Simulation summary

Crystal  System  Functional  Remark  Result
Si27C18O45H54 supercell representing low-k OSG (SiCOH) with 2 terminal methyls per 3 Si  reaction Si-CH3 + NH3 → Si-NH2 + CH4 of one molecule with one Si-CH3 bond, at one 1.84 Å bond picked as typical, with the attacked Si bonded to 3 O and 1 C, and the leaving C to 3 H and 1 Si at angles of 109°, 111° and 113° to the bond, at the transition state  r2SCAN+rVV10  the glass is a bond-switching model  imaginary wavenumber ν̃‡ with the spectator glass atoms fixed 1162 cm⁻¹; Si(attacked)–C(leaving) distance 2.23 Å; distance between the attacked Si and the N of the molecule 1.87 Å; distance d(N–H) between the molecule's N and the H being transferred 1.39 Å; distance between the leaving-group carbon and the transferring hydrogen 1.31 Å
hydrogenated amorphous silicon carbide (SiC:H) with 42% H (modelled as Si40C44H60)  reaction Si-C + H2 → Si-H + H-C of one molecule with one Si-C bond, at one 1.89 Å bond picked as typical, with the attacked Si bonded to 4 C, and the leaving C to 2 H and 2 Si at angles of 105°, 107° and 115° to the bond, at the transition state  r2SCAN+rVV10  the glass is a bond-switching model; the highest of 2 saddles  imaginary wavenumber ν̃‡ with the spectator glass atoms fixed 1202 cm⁻¹; Si(attacked)–C(leaving) distance 2.12 Å; distance of the molecule's attacking hydrogen atom from the attacked silicon atom 2.50 Å; distance between the attacking H of the molecule and the transferred H 1.30 Å; distance between the leaving-group carbon and the transferring hydrogen 1.29 Å